rock salt lanthanum monotelluride | LDA | γ (most stable face and termination) 0.55 J/m^2 | Φ (lowest-energy face, lowest-energy termination) 3.15 eV
Ba2SrSeO6 (Fm-3m) | r2SCAN | r2SCAN high-frequency relative permittivity 3.82
Ti2Mo2C3 (C2/m) | LDA | theoretical density 7.07 g/cc | signed distance to the hull of all other phases (positive above) 16 meV atom⁻¹ | electronic DOS g(EF) 0.35 per eV per atom
Bi4K5 (C2/m) | r²SCAN+rVV10 | incompressibility 15 GPa
TiScNaO4 (Pmc2_1) | r2SCAN | enthalpy of formation -3.26 eV/atom
magnesium heptaboride(010) (Imma) | r2SCAN | surface energy 2.03 J/m^2
InTi3N2 (P63/mmc), (20-21) surface | r2SCAN | surface energy 1.64 J/m^2
Al2SiTe (I-42d) | DD-r²SCANH with spin-orbit coupling | DD-r2SCANH minimum direct gap minus fundamental gap 0.00 eV
NbRbSBr4 (C2) | HSE06+D3 | net magnetization 0.00 μB/atom
RuZr5Sb2(310) (I4/mcm) | PBEsol | surface energy 1.48 J/m^2
Ag4Ba4Si2Te9(111) (Pbam) | r2SCAN (remark: perhaps lowered by a distortion) | surface energy 0.37 J/m^2
Zn12Mg3SiTe16(101) (I-4m2) | r2SCAN | surface energy 0.31 J/m^2